BaSrPdMg (R3m, No. 160); mBEEF; density of states within about 0.2 eV of the Fermi level 0.721 states/eV per atom